{"formula": "reaction of adsorbed Pt(acac) with adsorbed O to give adsorbed Pt(CH3C(O)CHC(CH2)O) and adsorbed OH on Pt(111)", "case": "acac: acetylacetonate", "xc": "r²SCAN+rVV10//rev-vdW-DF2", "remark": "this method puts whole depositions too far uphill", "reaction energy E_rxn, non-interacting separate adsorbates [eV]": -0.41}
{"formula": "adlayer of Me-amd on Al/Cu-terminated θ-CuAl2(101)", "case": "1.88 nm² cell, Me-amd: N,N'-dimethylacetamidinate", "xc": "rev-vdW-DF2", "remark": "not checked against measurements; the surface itself rearranges", "mean formation energy per adsorbate at 1.6 per nm², referenced to CH4(g), NH3(g) and H2(g) [eV]": 2.89, "mean formation energy per adsorbate at 3.7 per nm², referenced to CH4(g), NH3(g) and H2(g) [eV]": 3.31, "mean formation energy per adsorbate at 4.3 per nm², referenced to CH4(g), NH3(g) and H2(g) [eV]": 3.53}
{"formula": "monoclinic hafnia", "case": "nearest-neighbor Sn(Hf)–Nb(Hf) pair, charge -2, spin 1/2, about C1 symmetry, nucleus: O with 3 Hf at 2.07 to 2.32 Å and 1 Nb at 2.27 Å, 2.27 Å from the atom with the most spin", "xc": "DD-PBE0 on HSE06 geometries", "remark": "the sign means little, as η is near 1", "¹⁷O nuclear quadrupole coupling e²Qq/h [MHz]": -1.21}
{"formula": "α-cristobalite SiO2(101) with 4.9 Si-H per nm²", "case": "etch step (*O)3SiH + HF(g) + H2O(g) → (*O)2SiHF + *OH + H2O(g) (HF breaking the Si-O back bond, with H2O as the proton's relay), 1.63 nm² cell", "xc": "transition-state theory on HSE06-D3(BJ)//r²SCAN+rVV10 with a CCSD(T) cluster correction", "remark": "r2SCAN+rVV10 missed its lab check on barriers", "log₁₀[k(25 °C)/s⁻¹] for reaction from the adsorbed complex": -6.2, "log₁₀[k(250 °C)/s⁻¹] for reaction from the adsorbed complex": 0.9, "log₁₀[k(600 °C)/s⁻¹] for reaction from the adsorbed complex": 4.6}
{"formula": "W2N", "sg": "I41/amd", "case": "free-standing 0.75 nm thick (101) film, 12 atomic layers, both faces W-terminated and cut 0.94 Å above the next N/W layer, 300 K, current along [010]", "xc": "PBEsol + non-self-consistent spin-orbit coupling on rescaled r²SCAN geometries", "remark": "not checked against measurements; functionals differ widely on its moments", "Sharvin conductance per unit width [G₀/nm]": 5.18, "specific ballistic conductance G_b/A [×10¹⁵ S/m²]": 0.534, "(G_bal/A)/(G_bal/A)_bulk": 0.601, "relative conductivity σ/σ_bulk (constant-τ approximation, same τ for both)": 0.411}
{"formula": "3C-silicon carbide", "sg": "F-43m, no. 216", "case": "Zn(Si), 3C polytype, charge -1, spin 1/2, about C3v symmetry, nucleus: Zn with 4 C at 2.01 to 2.19 Å, part of the defect, 2.19 Å from the atom with the most spin", "xc": "DD-PBE0 on HSE06 geometries", "C_Q(⁶⁷Zn) [MHz]": 48.4, "net unpaired spin inside the atomic Voronoi polyhedron [electrons]": 0.077}
{"formula": "gallium antimonide", "sg": "F-43m, no. 216", "case": "Ga-site Be in the core of the 90° Ga-core Shockley partial, Burgers vector 1/6⟨112⟩, line along ⟨110⟩, glide plane (111), core structure: glide set, with the double-period reconstruction, one defect per 17.3 Å of line", "xc": "r2SCAN meta-GGA", "nearest-neighbour distance of Be in the bulk, charge state -1 [Å]": 2.48, "net charge on the beryllium atom from Löwdin population analysis, for the bulk defect with total charge -1 [e]": 1.29}
{"formula": "a-InGaO (In:Ga = 2:1)", "case": "O atom (of a hydroxyl; neighbours In at 2.18 Å (which has 6 O), Ga at 2.24 Å (6 O), In at 2.25 Å (6 O); H at 0.979 Å; 0.98 Å from the defect) at interstitial H (charge +1; as a hydroxyl; nearest metals Ga at 2.6 Å, In at 2.7 Å, In at 2.8 Å, In at 2.8 Å and Ga at 3.1 Å), spectral broadening 1 eV, measured ZnO peak used as the energy calibration standard", "xc": "LAK with a full core hole on r²SCAN geometries", "remark": "not checked against measurements; a learned potential made the glass", "oxygen K-shell absorption cross-section σ at the spectrum's only peak [Mb]": 1.46}
{"formula": "the reaction MoH2Cp2* → MoH2(Cp)* + (Cp)* on Mo(110) precovered with 4.6 NH per nm²", "case": "1.75 nm² cell", "xc": "harmonic transition-state theory on r²SCAN+rVV10//rev-vdW-DF2", "remark": "the same calculation in rev-vdW-DF2 missed its lab check on clean surfaces' barriers; an adsorbate's ring lies on the surface, and has nearly left its metal; may be too fast, as any rise to the separated fragments isn't counted", "log10(k_1/s⁻¹), forward step, T = 200 °C": 8.6, "log10(k_1/s⁻¹), forward step, T = 300 °C": 9.4, "log10(k_1/s⁻¹), forward step, T = 400 °C": 10.0}
{"formula": "zinc blende ZnS", "case": "Bi(S)", "xc": "HSE06 hybrid DFT", "remark": "not checked against measurements", "highest thermodynamically stable charge state [e]": 2, "lowest value of q among the stable charge states [e]": -1}
{"formula": "cubic STO", "sg": "Pm-3m, no. 221", "case": "vanadium-on-titanium substitution", "xc": "HSE06 hybrid DFT", "remark": "this method missed its lab check on levels", "spectral width of the emission at T = 300 K (h⁺ capture, initial q = 0) [eV]": 0.70}
{"formula": "beta-silicon nitride", "case": "Nb(Si), charge 0, spin 1/2, about Cs symmetry, nucleus: N with 2 Si at 1.69 to 1.70 Å and 1 Nb at 1.95 Å, 1.95 Å from the atom with the most spin", "xc": "r²SCAN on HSE06 geometries", "remark": "in a test radical the isotropic part was over 25% off the all-electron value", "isotropic ¹⁴N hfcc [MHz]": -2.52, "axial part b of the ¹⁴N hyperfine interaction (A∥ = a_iso + 2b) [MHz]": 1.22}
{"formula": "BCl3 adsorbed on the clean ZrN(100) surface", "case": "undissociated, 0.73 molecules/nm²", "xc": "rev-vdW-DF2", "remark": "the same calculation in r2SCAN+rVV10 missed its lab check", "adsorbate binding energy E_b (more negative = stronger binding) [eV]": -2.74}
{"formula": "2H-tungsten diselenide", "sg": "P63/mmc, no. 194", "case": "nearest-neighbor P(Se)–O(Se) pair, 2H polytype, at the measured lattice, charge -1, C3v symmetry, local vibrational mode: the 3rd highest of 5", "xc": "DFT (PBEsol)", "harmonic wavenumber ν̃ [1/cm]": 388}
{"formula": "AlAs:Se (F-43m, [Se] = 1.4×10²¹ cm⁻³, 6.25% of the As sublattice)", "case": "periodic dopants in the neutral charge state, lattice vectors of the r2SCAN-relaxed undoped host, spin-orbit effects omitted", "xc": "r2SCAN meta-GGA", "remark": "not checked against measurements", "free-electron-to-donor ratio n/N_D": 1}
{"formula": "Al(CH3)2F* → Al(CH3)2* + F* on Al/Ru-terminated RuAl(110)", "xc": "harmonic transition-state theory on RPBE//rev-vdW-DF2", "log10(k_1/s⁻¹), forward step, T = 200 °C": 5.7, "log10(k_1/s⁻¹), forward step, T = 300 °C": 7.0, "log10(k_1/s⁻¹), forward step, T = 400 °C": 8.0, "log10 k_b (s⁻¹ per site, unit coverages) at 300 °C": 11.1, "common logarithm of the reaction probability per molecule striking the surface from the gas at 300 °C": -4.4}
{"formula": "excess Y atom dissolved in methylated organosilicate (SiCOH), one –CH3 per Si", "case": "charge +1, Fermi level at the gap centre, ⟨lowest-energy site⟩ averaged over the simulation cells", "xc": "DD-PBE0 on r²SCAN geometries", "remark": "not checked against measurements; the glass is a bond-switching model", "solution energy relative to a free Y atom [eV]": -4.87}
{"formula": "isolated Cr adatom on an h-BN monolayer", "xc": "DFT (PBEsol)", "remark": "the same calculation in r2SCAN+rVV10 missed its lab check on barriers; the search for paths was incomplete; a saddle lies slightly off the traced path", "E_a for hopping along the fast-diffusion direction [eV]": 0.029}
{"formula": "stibnite antimony sulfide", "sg": "Pnma, no. 62", "case": "Co(i)", "xc": "HSE06 hybrid DFT", "remark": "a lower state may be missing; less sure for a partly filled d or f shell; this method missed its lab check", "(0/2+) CTL above the VBM [eV]": 1.15, "(0/2+) CTL below the CBM [eV]": 0.69}
{"formula": "2×1-reconstructed (100) face of silicon with each row consisting of identically oriented OH–Si–Si–H dimers", "case": "band of the N-C stretch of CH3 bonded to N (mixed with the N-C stretch of CH2 bonded to C and N; C-C stretch of CH3 bonded to C; the higher in wavenumber of 2 such; one mode per cell) at the reacting site after the step O-H* + Hf(NEtMe)4 → O-Hf(NEtMe)3* + HNEtMe, slab model with a cell area of 1.2 nm²", "xc": "r²SCAN+rVV10", "remark": "the product may have lower forms", "band position (harmonic approximation) [1/cm]": 1142}
{"formula": "an N dangling bond (backed by two Si) near the interface of Si3N4 on Si(001)", "case": "3.1 Å into the amorphous Si3N4 from interface 1", "xc": "HISS", "remark": "one site in one model; one charge is only metastable; the same calculation in HSE06 missed its lab check", "(0/-1) charge transition level above the Si VBM [eV]": -0.19}
{"formula": "gallium nitride", "case": "Rh(i), charge +2, spin 1/2, about Cs symmetry, nucleus: Ga with 4 N at 1.82 to 2.07 Å and 1 Rh at 2.29 Å, 2.29 Å from the atom with the most spin", "xc": "HSE06 hybrid DFT", "remark": "the isotropic part lacks core polarization", "Fermi contact term for ⁶⁹Ga [MHz]": -30.7, "axial hyperfine coupling constant b of ⁶⁹Ga (with A∥ = a + 2b) [MHz]": 1.51}
{"formula": "one F atom replacing one O atom in amorphous In-Ga oxide (In:Ga atomic ratio 3:1)", "case": "mean over 4 sites with 3 In around the defect's anion", "xc": "HSE06 hybrid DFT", "remark": "a learned potential made the glass; not checked against measurements; a lower hop is often missed; one hop doesn't show how mobile it is", "minimum migration barrier for a single F hop in the +1 charge state [eV]": 2.13}
{"formula": "gas-phase dissociative electron attachment e⁻ + InMe(NHtBu) → InMe + NHtBu⁻", "xc": "CCSD(T)//ωB97X-D3(BJ)", "remark": "not checked against measurements", "minimum energy thermochemically required for the reaction at 0 K [eV]": 0.59}